Simulation summary

ordered Sn₀.₅Ge₀.₂₅Si₀.₂₅ (No. 156) was studied in DFT (PBE), where its lowest optical phonon frequency at Γ (imaginary shown as negative) equals 40.78 cm⁻¹. Sc4InN5 (I4/mmm) was studied in DFT (PBEsol), where its lowest optical phonon frequency at Γ (imaginary shown as negative) equals 87.32 cm⁻¹. Within DFT (PBE), Be₃Zn₃S₄Se₂ (No. 8) is found to have a lowest optical phonon frequency at Γ (imaginary shown as negative) of 88.34 cm⁻¹. Within PET-OMat-S (machine-learned potential), NiZnSn8 (C222) is found to have a lowest optical phonon frequency at Γ (imaginary shown as negative) of 38.78 cm⁻¹. AuAlGa (No. 216) was studied in DFT (PBEsol), where its lowest optical phonon frequency at Γ (imaginary shown as negative) equals 161.0 cm⁻¹. NbW₂Si₆ (No. 12) was studied in PET-MAD-S 1.6 (machine-learned potential), where its lowest optical phonon frequency at Γ (imaginary shown as negative) equals 130.6 cm⁻¹. CuCrAsBr (No. 160) was studied in DFT (PBE), where its lowest optical phonon frequency at Γ (imaginary shown as negative) equals 25.37 cm⁻¹. MnFe₂Co₂ (No. 12) was studied in MEAM (force field) (remark: doubtful: it relaxed to a cell whose proportions differ from the given one's by over 8%), where its lowest optical phonon frequency at Γ (imaginary shown as negative) equals 178.9 cm⁻¹. Ta₂CSe (No. 187) was studied in DFT (PBE), where its lowest optical phonon frequency at Γ (imaginary shown as negative) equals 133.5 cm⁻¹. Within DFT (PBE), WRuO₄ (No. 65) is found to have a lowest optical phonon frequency at Γ (imaginary shown as negative) of 131.4 cm⁻¹. Within DFT (PBEsol), AuSn₂Sb₂ (No. 41) is found to have a lowest optical phonon frequency at Γ (imaginary shown as negative) of 14.11 cm⁻¹. W₂Mo₅ (No. 12) was studied in EAM (force field), where its lowest optical phonon frequency at Γ (imaginary shown as negative) equals 137.0 cm⁻¹.